Simulation summary

We ran r2SCAN on a neutral cadmium vacancy defect in Ca₂Cd₁₅Al₂Si₆O₃₂ [P1̄, No. 2] and found that its total magnetic moment difference (cell with one vacancy minus perfect cell) is 1.97 μ_B.
We ran r2SCAN+U on a neutral oxygen vacancy defect in Sn₈W₈O₃₃ [P1, No. 1] and found that its total magnetic moment difference (cell with one vacancy minus perfect cell) is 0.00 μ_B.
When a neutral Cu vacancy in Cu2Au13 [P-1] is calculated with r2SCAN, the total magnetic moment difference (cell with one vacancy minus perfect cell) is 0.00 μ_B.
When a neutral nitrogen vacancy defect in W₂N₃ [Cm, No. 8] is calculated with r2SCAN, the total magnetic moment difference (cell with one vacancy minus perfect cell) is 1.01 μ_B.
We ran r2SCAN on a neutral O vacancy in Li2Mg30Zn8O39 [Cmmm] and found that its total magnetic moment difference (cell with one vacancy minus perfect cell) is 0.00 μ_B.
We ran r2SCAN on a neutral oxygen vacancy defect in cubic In₂Ge₂O₇ and found that its total magnetic moment difference (cell with one vacancy minus perfect cell) is 0.00 μ_B.
We ran r2SCAN on a neutral Ni vacancy in Mg2NiPt [Fm-3m] and found that its total magnetic moment difference (cell with one vacancy minus perfect cell) is 0.95 μ_B.
We ran r2SCAN on a neutral nitrogen vacancy defect in orthorhombic MgSiN₂ and found that its total magnetic moment difference (cell with one vacancy minus perfect cell) is 1 μ_B.
When a neutral aluminum vacancy defect in HfAl₄C₄ [P3m1, No. 156] is calculated with r2SCAN, the total magnetic moment difference (cell with one vacancy minus perfect cell) is 0.00 μ_B.
We ran r2SCAN on a neutral iron vacancy defect in FeRh₃Zn₂ [P3̄m1, No. 164] and found that its total magnetic moment difference (cell with one vacancy minus perfect cell) is 4.59 μ_B.
We ran r2SCAN+U on a neutral oxygen vacancy defect in K₂CaOsO₆ [Fm3̄m, No. 225] and found that its total magnetic moment difference (cell with one vacancy minus perfect cell) is 1.95 μ_B.
We ran r2SCAN+rVV10 on a neutral oxygen vacancy defect in Li₃BiZn₂O₆ [P3₁12, No. 151] and found that its total magnetic moment difference (cell with one vacancy minus perfect cell) is 0.00 μ_B.
We ran r2SCAN+rVV10 on a neutral selenium vacancy defect in Sr₃MgCdAs₂Se₂ [R3m, No. 160] and found that its total magnetic moment difference (cell with one vacancy minus perfect cell) is 0.00 μ_B.
We ran r2SCAN on a neutral copper vacancy defect in CuAlGe₂P₄ [Pc, No. 7] and found that its total magnetic moment difference (cell with one vacancy minus perfect cell) is 0.00 μ_B.
We ran r2SCAN on a neutral scandium vacancy defect in ScCrO₃ [Pnma, No. 62] and found that its total magnetic moment difference (cell with one vacancy minus perfect cell) is 1.32 μ_B.
When a neutral La vacancy in La4CuAu2As8 [P1] is calculated with r2SCAN, the total magnetic moment difference (cell with one vacancy minus perfect cell) is 0.00 μ_B.
We ran r2SCAN on a neutral Zn vacancy in ScIrZn [Cmcm] and found that its total magnetic moment difference (cell with one vacancy minus perfect cell) is 0.00 μ_B.
When a neutral oxygen vacancy defect in Li₆BiTaO₈ [P2, No. 3] is calculated with HSE06, the total magnetic moment difference (cell with one vacancy minus perfect cell) is 0.00 μ_B.
When a neutral indium vacancy defect in Pt₃In₂P₂ [R3̄m, No. 166] is calculated with r2SCAN+rVV10, the total magnetic moment difference (cell with one vacancy minus perfect cell) is 0.00 μ_B.
We ran r2SCAN on a neutral boron vacancy defect in Hf₂BC [Cmcm, No. 63] and found that its total magnetic moment difference (cell with one vacancy minus perfect cell) is 0.00 μ_B.
When a neutral O vacancy in KBaPdTaO6 [R3m] is calculated with r2SCAN+rVV10, the total magnetic moment difference (cell with one vacancy minus perfect cell) is 0.00 μ_B.
We ran r2SCAN0 on a neutral oxygen vacancy defect in zircon-type ScAsO₄ and found that its total magnetic moment difference (cell with one vacancy minus perfect cell) is 0.00 μ_B.
When a neutral niobium vacancy defect in LuNb₃O₆ [P6₃22, No. 182] is calculated with r2SCAN, the total magnetic moment difference (cell with one vacancy minus perfect cell) is 1 μ_B.
We ran r2SCAN+rVV10 on a neutral silver vacancy defect in NaTl₅Ag₄S₁₀ [I4̄, No. 82] and found that its total magnetic moment difference (cell with one vacancy minus perfect cell) is 0.00 μ_B.
We ran r2SCAN on a neutral N vacancy in CaNi6InN2 [Fm-3m] and found that its total magnetic moment difference (cell with one vacancy minus perfect cell) is 0.00 μ_B.
We ran r2SCAN on a neutral N vacancy in Li17Zr9N17 [P3m1] and found that its total magnetic moment difference (cell with one vacancy minus perfect cell) is 1 μ_B.
We ran r2SCAN on a neutral Ga vacancy in Hf6IrGa2 [Cmcm] and found that its total magnetic moment difference (cell with one vacancy minus perfect cell) is 0.00 μ_B.
We ran r2SCAN on a neutral selenium vacancy defect in Li₂Mo₃Se₄ [P1̄, No. 2] and found that its total magnetic moment difference (cell with one vacancy minus perfect cell) is 0.00 μ_B.
We ran r2SCAN+rVV10 on a neutral nitrogen vacancy defect in In₂AlN₃ [I4̄m2, No. 119] and found that its total magnetic moment difference (cell with one vacancy minus perfect cell) is 0.00 μ_B.
When a neutral tellurium vacancy defect in Ba₄Sb₂Te [Pbam, No. 55] is calculated with r2SCAN+rVV10, the total magnetic moment difference (cell with one vacancy minus perfect cell) is 0.00 μ_B.
When a neutral O vacancy in Ba3Ir2O7 [I4/mmm] is calculated with r2SCAN, the total magnetic moment difference (cell with one vacancy minus perfect cell) is 1.73 μ_B.
When a neutral oxygen vacancy defect in Ca₃HfZrO₇ [P2₁, No. 4] is calculated with r2SCAN, the total magnetic moment difference (cell with one vacancy minus perfect cell) is 0.00 μ_B.